Simulation summary

Compound & Symmetry & Method & Volume [Å3/atom] \\
\hline
Al₃CuZr₃Si₂ & P-62m & PET-MAD-S 1.6 (machine-learned potential) & 16.6 \\